Relaxed structures from a DFT study of randomly placed S atoms on Mo sites in Mo (Im-3m); 3.0 per 100 lattice sites

They can include metastable forms, forms that only their symmetry keeps from distorting, and reference structures, such as a clean host or a free molecule. Many lattices were held, and may come from another functional. Learned potentials proposed many of the starting structures, and made any amorphous part.

A periodic cell (194 Mo and 6 S atoms), relaxed in PBEsol with the lattice free:
200
Lattice="-3.1213 -6.2281 -12.4558 3.108 -12.4555 6.231 -14.0271 -1.5679 4.6719" pbc="T T T"
Mo -4.676 -7.799 -10.899
Mo -6.241 -9.349 -9.339
Mo -3.132 -9.342 -9.34
Mo -6.244 -6.224 -9.332
Mo -3.116 -6.227 -9.347
Mo -1.579 -14.015 -7.785
Mo -7.818 -10.888 -7.835
Mo -4.702 -10.906 -7.777
Mo -1.557 -10.899 -7.791
Mo -14 -7.844 -7.809
Mo -10.926 -7.823 -7.762
Mo -7.809 -7.794 -7.777
Mo -4.698 -7.796 -7.78
Mo -1.573 -7.778 -7.779
Mo -4.681 -4.674 -7.784
Mo -9.381 -6.247 -6.251
Mo -0.021 -18.677 -6.219
Mo -6.234 -15.569 -6.23
Mo -3.127 -15.568 -6.224
Mo -12.484 -12.471 -6.229
Mo -3.125 -12.459 -6.222
Mo -9.356 -12.44 -6.217
Mo -6.277 -12.441 -6.194
Mo -15.588 -9.363 -6.233
Mo -9.348 -9.378 -6.213
Mo -6.266 -9.36 -6.211
Mo -12.467 -9.339 -6.2
Mo -3.126 -9.345 -6.23
Mo -12.483 -6.274 -6.24
Mo -6.255 -6.232 -6.226
Mo -3.13 -6.234 -6.225
S -7.881 -10.982 -4.77
Mo -7.807 -17.076 -4.669
Mo -4.684 -17.123 -4.666
Mo -1.565 -17.135 -4.67
Mo -14.03 -14.031 -4.669
Mo -10.917 -14.017 -4.675
Mo -4.692 -14.004 -4.674
Mo -1.565 -14.012 -4.664
Mo -14.031 -10.91 -4.691
Mo -10.953 -10.909 -4.663
Mo -4.656 -10.89 -4.655
Mo -1.571 -10.891 -4.67
Mo -14.033 -7.798 -4.673
Mo -10.9 -7.793 -4.669
Mo -7.793 -7.757 -4.657
Mo -4.682 -7.786 -4.672
Mo -1.552 -7.772 -4.651
Mo -7.797 -4.677 -4.662
Mo -4.683 -4.669 -4.664
Mo -1.559 -4.671 -4.673
Mo -7.791 -14.056 -4.647
Mo -9.323 -18.67 -3.136
Mo -6.269 -18.68 -3.134
Mo -12.475 -15.586 -3.113
Mo -9.383 -15.585 -3.131
Mo -6.243 -15.572 -3.095
Mo -3.132 -15.562 -3.109
Mo -0.012 -15.571 -3.111
Mo -12.465 -12.482 -3.099
Mo -9.342 -12.452 -3.132
Mo -6.261 -12.453 -3.115
Mo -3.123 -12.457 -3.102
Mo -0.007 -12.452 -3.11
Mo -12.48 -9.36 -3.118
Mo -9.347 -9.355 -3.124
Mo -0.01 -9.352 -3.116
Mo -6.25 -9.345 -3.123
Mo -3.115 -9.335 -3.107
Mo -15.582 -6.228 -3.132
Mo -12.473 -6.238 -3.118
Mo -9.368 -6.218 -3.126
Mo -6.248 -6.219 -3.094
Mo -3.134 -6.236 -3.111
Mo -6.231 -3.121 -3.107
Mo -3.12 -3.114 -3.112
Mo -14.028 -17.143 -1.561
Mo -10.904 -17.149 -1.564
Mo -4.694 -17.13 -1.56
Mo -14.027 -14.024 -1.559
Mo -10.882 -14.039 -1.551
Mo -4.699 -14 -1.562
Mo -14.03 -10.915 -1.56
Mo -10.912 -10.903 -1.565
Mo -4.686 -10.893 -1.59
Mo -14.027 -7.802 -1.572
Mo -10.896 -7.796 -1.567
Mo -4.694 -7.801 -1.564
Mo -14.024 -4.685 -1.552
Mo -1.596 -4.691 -1.558
Mo -1.555 -1.568 -1.558
Mo -7.821 -17.111 -1.534
Mo -7.808 -14.022 -1.532
Mo -1.585 -14.008 -1.546
Mo -7.78 -10.904 -1.535
Mo -1.565 -10.902 -1.549
Mo -7.79 -7.802 -1.546
Mo -1.579 -7.795 -1.541
Mo -10.895 -4.669 -1.525
Mo -7.801 -4.674 -1.54
Mo -4.686 -4.664 -1.545
Mo -12.465 -18.706 -0.005
Mo -12.499 -15.599 0.007
Mo -6.216 -15.592 0.002
Mo -3.128 -15.573 0.006
Mo -0.003 -15.572 0.005
S -9.254 -15.472 0
Mo -12.466 -12.476 0
Mo -0.008 -12.459 -0.006
Mo -9.364 -12.426 -0.006
Mo -6.226 -12.447 0.032
Mo -3.152 -12.435 0.027
Mo -3.142 -9.356 0.01
Mo -12.472 -9.349 0.004
Mo -9.373 -9.341 0.002
Mo -6.244 -9.343 0.014
Mo -0.007 -9.341 0.004
Mo -12.479 -6.245 -0.019
Mo -9.362 -6.236 0
Mo -6.257 -6.209 0.011
Mo -3.135 -6.229 0.013
Mo -0.003 -6.226 -0.002
Mo -9.336 -3.096 -0.02
Mo -6.259 -3.077 0.02
Mo -3.111 -3.118 0.004
Mo 0.028 -3.143 -0.019
Mo -10.904 -17.138 1.543
Mo -10.887 -14.045 1.535
Mo -7.811 -14.032 1.539
S -7.645 -1.388 1.487
Mo -7.822 -17.118 1.56
Mo -4.688 -14.053 1.561
Mo -1.567 -14.009 1.56
Mo 1.561 -14.023 1.572
S -4.689 -11.004 1.596
Mo -10.911 -10.907 1.559
Mo -7.828 -10.898 1.558
Mo -1.529 -10.886 1.561
Mo -14.027 -7.794 1.564
Mo -10.934 -7.779 1.565
Mo -7.782 -7.799 1.554
Mo -4.678 -7.762 1.554
Mo -1.564 -7.778 1.555
Mo -14.007 -4.709 1.569
Mo -10.926 -4.697 1.616
Mo -7.844 -4.673 1.588
Mo -4.696 -4.677 1.566
Mo -1.564 -4.673 1.553
Mo -4.626 -1.567 1.558
Mo -12.479 -15.58 3.123
Mo -6.263 -15.577 3.123
Mo -12.463 -12.469 3.105
Mo -9.35 -12.477 3.122
Mo -0.01 -12.463 3.12
Mo -6.23 -12.44 3.094
Mo -3.145 -12.44 3.109
Mo -12.495 -9.389 3.109
Mo -6.239 -9.362 3.104
Mo -3.144 -9.36 3.104
Mo -9.374 -9.341 3.113
Mo -0.003 -9.339 3.117
Mo -9.294 -6.296 3.105
Mo -6.257 -6.224 3.122
Mo -3.122 -6.234 3.12
Mo -0.015 -6.233 3.123
S -12.331 -6.124 3.149
Mo -12.529 -3.056 3.109
Mo -6.228 -3.074 3.094
Mo -9.37 -15.586 3.157
S -9.521 -3.315 3.193
Mo -4.689 -14.014 4.627
Mo -10.917 -4.688 4.618
Mo -10.912 -14.018 4.67
Mo -7.786 -14.011 4.671
Mo -1.575 -14.005 4.671
Mo -10.907 -10.904 4.671
Mo -7.784 -10.909 4.673
Mo -4.679 -10.886 4.715
Mo -1.564 -10.886 4.666
Mo 1.56 -10.901 4.672
Mo -10.931 -7.764 4.653
Mo -7.781 -7.813 4.675
Mo -4.686 -7.775 4.672
Mo -1.582 -7.786 4.666
Mo -7.83 -4.664 4.666
Mo -9.36 -15.588 6.236
Mo -12.468 -12.479 6.226
Mo -9.338 -12.472 6.243
Mo -6.21 -12.476 6.245
Mo -0.014 -12.45 6.222
Mo -12.472 -9.351 6.221
Mo -9.363 -9.355 6.221
Mo -6.26 -9.331 6.231
Mo -3.14 -12.47 6.256
Mo -12.494 -6.257 6.267
Mo -7.8 -14.057 7.803
Mo -10.923 -14.016 7.771
Mo -10.906 -10.911 7.786
Mo -7.794 -10.921 7.781
Mo -9.331 -12.467 9.357

A periodic cell (194 Mo and 6 S atoms), relaxed in PBEsol with the lattice free:
200
Lattice="0.0096 -6.2283 -12.4532 -12.4502 -6.2124 3.1149 -6.2443 12.465 -6.226" pbc="T T T"
Mo -7.768 4.693 -17.107
Mo -15.582 0.026 -15.554
Mo -9.344 0.013 -15.562
Mo -6.22 -0.007 -15.551
Mo -12.466 3.127 -15.566
Mo -9.337 3.13 -15.56
Mo -6.229 3.073 -15.58
Mo -12.46 0.016 -15.545
Mo -3.137 -0.02 -15.542
S -6.234 6.237 -15.405
S -4.792 -1.5 -14.084
Mo -14.005 -1.556 -14.013
Mo -17.123 -1.54 -14.005
Mo -10.906 -1.536 -14.013
Mo -7.816 -1.538 -13.994
Mo -17.15 1.564 -13.992
Mo -14.011 1.584 -14.008
Mo -10.898 1.569 -13.999
Mo -7.783 1.566 -13.998
Mo -4.654 1.603 -14.001
Mo -10.903 4.683 -13.993
Mo -7.765 4.703 -14.024
Mo -4.693 4.691 -14.02
Mo -9.334 -6.21 -12.453
Mo -15.573 -3.086 -12.45
Mo -9.337 -3.107 -12.487
Mo -6.195 -3.091 -12.473
Mo -3.099 -3.116 -12.453
Mo -15.524 0.014 -12.465
Mo -6.217 -0.016 -12.459
Mo -3.128 -0.008 -12.465
Mo -9.345 3.138 -12.454
Mo -6.231 3.124 -12.459
Mo -9.348 6.24 -12.455
Mo -6.236 9.342 -12.462
Mo -3.1 -6.23 -12.446
Mo -12.441 -3.101 -12.447
Mo -12.455 0.004 -12.43
Mo -9.346 0.013 -12.432
Mo -15.583 3.127 -12.447
Mo -12.456 3.132 -12.444
Mo -6.232 6.229 -12.386
Mo -13.975 -7.771 -10.886
Mo -10.902 -7.77 -10.905
Mo -7.768 -7.767 -10.904
Mo -4.663 -7.786 -10.897
Mo -14.01 -4.664 -10.906
Mo -4.665 -4.66 -10.913
Mo -1.555 -4.668 -10.896
Mo -10.866 -4.64 -10.891
Mo -7.779 -4.638 -10.901
Mo -10.87 -1.552 -10.865
Mo -7.812 -1.566 -10.869
Mo -4.656 -1.559 -10.891
Mo -14.003 -1.544 -10.894
Mo -1.563 -1.549 -10.91
Mo -17.158 1.557 -10.92
Mo -14.016 1.573 -10.882
Mo -10.898 1.566 -10.886
Mo -7.785 1.568 -10.948
Mo -4.677 1.561 -10.901
Mo -14.017 4.69 -10.895
Mo -10.893 4.67 -10.863
Mo -7.785 4.663 -10.887
Mo -4.663 4.672 -10.873
Mo -7.803 7.799 -10.897
Mo -3.144 -6.226 -9.357
S -9.303 -3.079 -9.437
Mo -6.179 -3.113 -9.353
Mo -15.564 0.019 -9.351
Mo -9.335 3.104 -9.366
Mo -12.441 -9.337 -9.331
Mo -9.344 -9.334 -9.326
Mo -9.338 -6.255 -9.334
Mo -12.439 -6.201 -9.346
Mo -6.216 -6.213 -9.348
Mo -15.556 -3.082 -9.338
Mo -12.485 -3.087 -9.333
Mo -3.101 -3.124 -9.34
Mo -12.416 0.023 -9.311
Mo -6.253 0.005 -9.316
Mo -3.111 0.001 -9.348
Mo -9.292 0.126 -9.288
Mo -15.585 3.131 -9.346
Mo -12.471 3.138 -9.323
Mo -6.247 3.079 -9.322
Mo -12.467 6.243 -9.34
Mo -9.355 6.242 -9.333
Mo -6.248 6.212 -9.328
Mo -6.25 9.344 -9.343
Mo -10.887 -7.766 -7.784
Mo -7.772 -7.777 -7.779
Mo -14.02 -4.664 -7.79
Mo -4.659 -4.669 -7.78
Mo -1.53 -4.691 -7.812
Mo -10.89 -4.635 -7.795
Mo -7.783 -4.648 -7.808
Mo -7.83 -1.658 -7.818
Mo -4.672 -1.555 -7.796
Mo -1.562 -1.559 -7.782
Mo -14.008 -1.53 -7.774
Mo -10.869 -1.537 -7.803
S -7.592 1.386 -7.85
Mo -17.126 1.578 -7.779
Mo -14.037 1.568 -7.813
Mo -4.629 1.568 -7.779
Mo -17.129 4.683 -7.773
Mo -14.024 4.689 -7.776
Mo -7.833 4.7 -7.76
Mo -4.683 4.679 -7.781
Mo -10.92 7.789 -7.788
Mo -7.781 7.792 -7.784
Mo -4.707 7.796 -7.793
Mo -10.952 1.619 -7.736
Mo -10.913 4.659 -7.735
Mo -9.294 -0.031 -6.274
Mo -6.248 0.003 -6.269
Mo -12.446 -9.275 -6.244
Mo -12.445 -6.201 -6.245
Mo -9.337 -6.209 -6.232
Mo -6.231 -6.211 -6.233
Mo -15.567 -3.098 -6.239
Mo -12.437 -3.084 -6.237
Mo -9.35 -3.109 -6.191
Mo -6.22 -3.107 -6.241
Mo -3.105 -3.114 -6.232
Mo -15.562 0.025 -6.218
Mo -12.458 0.045 -6.196
Mo -3.123 -0.002 -6.228
Mo -15.58 3.137 -6.223
Mo -12.575 3.085 -6.19
Mo -6.219 3.08 -6.246
Mo -3.122 3.123 -6.224
Mo -12.469 6.24 -6.222
Mo -6.24 6.226 -6.219
Mo -15.587 6.257 -6.226
Mo -9.344 6.29 -6.224
Mo -9.343 9.362 -6.217
Mo -6.238 9.351 -6.216
S -9.509 3.317 -6.144
Mo -10.888 -7.769 -4.665
Mo -7.783 -4.661 -4.673
Mo -4.669 -4.673 -4.675
Mo -14.012 -4.647 -4.672
Mo -10.9 -4.647 -4.667
Mo -14.012 -1.576 -4.683
Mo -4.673 -1.552 -4.677
Mo -10.892 -1.505 -4.687
Mo -7.778 -1.539 -4.687
Mo -1.552 -1.546 -4.671
Mo -10.77 1.628 -4.717
Mo -4.673 1.576 -4.667
Mo -1.575 1.575 -4.662
Mo -17.13 4.687 -4.668
Mo -14.036 4.734 -4.66
Mo -10.909 4.654 -4.684
Mo -7.828 4.657 -4.679
Mo -4.689 4.671 -4.729
Mo -14.034 7.803 -4.661
Mo -10.91 7.792 -4.661
Mo -7.794 7.788 -4.663
Mo -4.672 7.768 -4.68
S -13.882 1.504 -4.564
Mo -7.804 1.591 -4.633
Mo -12.457 -6.205 -3.126
Mo -9.336 -6.224 -3.112
Mo -12.458 -3.083 -3.107
Mo -9.343 -3.095 -3.119
Mo -6.225 -3.1 -3.118
Mo -3.109 -3.112 -3.114
Mo -12.454 0.042 -3.139
Mo -9.34 0.017 -3.116
Mo -6.241 0.025 -3.141
Mo -3.122 0 -3.12
Mo -15.539 0.053 -3.137
Mo -15.574 3.138 -3.102
Mo -12.479 3.093 -3.141
Mo -9.334 3.124 -3.053
Mo -6.22 3.148 -3.096
Mo -3.139 3.132 -3.096
Mo -10.91 -4.656 -1.558
Mo -7.787 -4.656 -1.561
Mo -4.662 -1.552 -1.558
Mo -1.554 -1.559 -1.555
Mo -14.038 -1.529 -1.557
Mo -10.899 -1.539 -1.572
Mo -7.787 -1.544 -1.569
Mo -4.661 1.529 -1.553
Mo -10.918 1.564 -1.57
Mo -7.765 1.565 -1.559
Mo -1.568 1.568 -1.561
Mo -14.034 1.576 -1.501
Mo -12.456 -6.211 0.01
Mo -12.459 -3.09 -0.003
Mo -9.345 -3.099 0.007
Mo -6.223 -3.102 -0.002
Mo -12.448 0.019 -0.004
Mo -6.234 0.011 -0.01
Mo -0.002 -0.003 -0.021
Mo -10.899 -4.652 1.559

A periodic cell (194 Mo and 6 S atoms), relaxed in PBEsol with the lattice free:
200
Lattice="-0.0067 12.4652 6.2381 0.0038 6.2215 -12.4539 -15.5702 0.0048 0.0072" pbc="T T T"
Mo -6.212 6.222 -12.449
Mo -14.011 7.783 -10.907
Mo -10.893 7.782 -10.9
Mo -7.778 7.773 -10.9
Mo -4.675 7.783 -10.902
Mo -1.549 7.779 -10.907
Mo -12.443 6.219 -9.33
Mo -9.338 6.221 -9.329
Mo -6.225 6.205 -9.323
Mo -0.003 6.222 -9.345
Mo -3.13 6.261 -9.337
Mo -15.559 9.343 -9.331
Mo -12.454 9.34 -9.333
Mo -9.333 9.344 -9.322
Mo -6.224 9.333 -9.333
Mo -3.111 9.336 -9.335
Mo -9.332 12.463 -9.324
Mo -6.221 12.453 -9.317
Mo -7.807 4.631 -7.753
Mo -1.581 4.639 -7.812
Mo -14.021 4.667 -7.777
Mo -10.889 4.652 -7.77
Mo -4.657 4.658 -7.784
Mo -14.007 7.786 -7.78
Mo -10.897 7.779 -7.783
Mo -7.777 7.776 -7.777
Mo -4.673 7.786 -7.774
Mo -1.552 7.774 -7.783
Mo -14.014 10.912 -7.785
Mo -10.896 10.896 -7.77
Mo -7.778 10.901 -7.772
Mo -4.661 10.898 -7.79
Mo -1.556 10.903 -7.79
Mo -14.011 14.026 -7.788
Mo -10.892 14.014 -7.767
Mo -7.786 14.024 -7.754
Mo -4.671 14.016 -7.777
Mo -1.546 14.017 -7.735
Mo -12.502 3.132 -6.226
Mo -6.177 3.12 -6.212
Mo -12.461 6.222 -6.22
Mo -6.212 6.194 -6.222
Mo -3.113 6.212 -6.224
Mo -0.021 6.204 -6.229
Mo -9.33 6.252 -6.21
Mo -12.45 9.347 -6.215
Mo -9.326 9.348 -6.198
Mo -6.222 9.334 -6.212
Mo -3.123 9.35 -6.213
Mo -0.006 9.329 -6.227
Mo -15.566 12.458 -6.213
Mo -12.456 12.464 -6.218
Mo -9.325 12.456 -6.204
Mo -6.2 12.455 -6.216
Mo -3.119 12.453 -6.212
Mo -12.462 15.571 -6.218
Mo -9.334 15.565 -6.204
Mo -6.22 15.573 -6.203
Mo -3.135 15.563 -6.243
Mo -0.002 15.582 -6.225
Mo -14.025 4.681 -4.663
Mo -10.902 4.674 -4.662
Mo -7.788 4.669 -4.67
Mo -1.571 4.656 -4.659
Mo -14.013 7.786 -4.658
Mo -10.9 7.794 -4.661
Mo -7.782 7.788 -4.651
Mo -4.672 7.773 -4.673
Mo -1.557 7.79 -4.666
Mo -14.017 10.905 -4.661
Mo -10.902 10.899 -4.655
Mo -4.666 10.885 -4.674
Mo -1.545 10.897 -4.676
Mo -14.009 14.012 -4.664
Mo -10.904 14.017 -4.655
Mo -1.566 14.033 -4.663
Mo -14.018 17.135 -4.669
Mo -10.904 17.135 -4.668
Mo -7.783 17.132 -4.66
Mo -4.65 17.126 -4.65
Mo -1.573 17.115 -4.653
Mo -4.646 4.654 -4.628
Mo -7.766 10.913 -4.643
Mo -7.759 13.989 -4.614
Mo -4.662 14.021 -4.633
S -2.979 15.576 -3.2
Mo -15.539 3.105 -3.124
Mo -12.461 3.111 -3.114
Mo -9.334 3.132 -3.073
Mo -6.277 3.107 -3.128
Mo -12.447 6.223 -3.113
Mo -9.344 6.23 -3.104
Mo -6.226 6.216 -3.121
Mo -0.002 6.214 -3.125
Mo -3.117 6.261 -3.114
Mo -15.561 9.349 -3.105
Mo -12.462 9.341 -3.103
Mo -6.218 9.31 -3.111
Mo -3.123 9.35 -3.108
Mo -9.328 9.351 -3.098
Mo -3.115 12.41 -3.115
Mo -12.458 12.467 -3.098
Mo -9.389 12.455 -3.097
Mo -0.021 12.461 -3.096
Mo -15.528 15.578 -3.103
Mo -12.458 15.578 -3.097
Mo -9.341 15.585 -3.147
Mo -6.246 15.617 -3.097
S -3.131 3.193 -2.95
S -6.397 12.619 -2.925
Mo -14.009 1.556 -1.566
Mo -10.904 1.56 -1.57
Mo -7.786 1.555 -1.566
Mo -4.663 1.581 -1.579
Mo -1.571 1.58 -1.582
Mo -4.654 4.672 -1.553
Mo -1.576 4.669 -1.566
Mo -1.547 7.795 -1.575
Mo -10.919 10.894 -1.561
Mo -7.77 10.944 -1.562
Mo -4.722 13.984 -1.577
Mo -1.591 14.04 -1.578
Mo -14.026 4.688 -1.544
Mo -10.907 4.682 -1.546
Mo -7.774 4.688 -1.539
Mo -14.014 7.803 -1.53
Mo -10.895 7.797 -1.546
Mo -7.793 7.806 -1.536
Mo -4.669 7.787 -1.534
Mo -14.024 10.901 -1.535
Mo -4.685 10.9 -1.548
Mo -1.564 10.895 -1.546
Mo -14.008 13.999 -1.539
Mo -10.872 14.037 -1.509
Mo -7.825 14.019 -1.508
S -9.293 15.418 -0.093
Mo -12.469 0.009 0.002
Mo -9.323 0.004 0.002
Mo -15.569 3.111 -0.006
Mo -12.458 3.122 0.008
Mo -9.34 3.118 0.006
Mo -6.22 3.114 0.002
Mo -3.116 3.115 0.033
Mo -12.46 6.228 -0.003
Mo -9.333 6.236 0.012
Mo -6.225 6.236 0.003
Mo -0.011 6.241 0.009
Mo -3.091 6.256 0.024
Mo -3.119 9.345 0.012
Mo -0.025 9.343 0.006
Mo -12.449 9.357 0.013
Mo -9.345 9.358 0.018
Mo -6.23 9.366 -0.001
Mo -12.458 12.46 0.036
Mo -3.135 12.468 -0.009
Mo -0.028 12.483 0.003
Mo -3.147 15.554 0.011
Mo -0.024 15.568 0.001
Mo -9.375 12.357 0.057
Mo -6.218 12.482 0.058
Mo -1.549 4.638 1.55
Mo -7.84 14.041 1.523
Mo -10.878 14.125 1.527
Mo -14.022 4.683 1.558
Mo -10.897 4.681 1.564
Mo -7.779 4.672 1.565
Mo -4.668 4.687 1.562
S -1.609 7.741 1.627
Mo -13.977 7.803 1.562
Mo -10.906 7.77 1.562
Mo -7.78 7.799 1.575
Mo -4.713 7.799 1.566
Mo -14.054 10.904 1.552
Mo -7.759 10.899 1.575
Mo -4.678 10.898 1.569
Mo -1.557 10.939 1.552
Mo -14.005 14.017 1.564
Mo -4.677 14.029 1.581
Mo -1.574 14.023 1.559
S -10.887 10.964 1.7
Mo -12.458 6.235 3.125
Mo -3.094 6.256 3.103
Mo -0.019 6.253 3.094
Mo -3.102 9.343 3.112
Mo -0.022 9.33 3.099
Mo -12.442 9.371 3.114
Mo -9.354 9.369 3.119
Mo -6.237 9.353 3.136
Mo -3.128 12.437 3.107
Mo -12.437 12.453 3.096
Mo -9.377 12.462 3.105
Mo -6.237 12.477 3.122
Mo -0.006 12.469 3.117
Mo -14.024 10.904 4.659
Mo -10.906 10.909 4.721
Mo -7.783 10.911 4.684
Mo -4.676 10.907 4.681
Mo -1.555 10.914 4.675
Mo -3.121 12.461 6.23
Mo -0.016 12.468 6.223
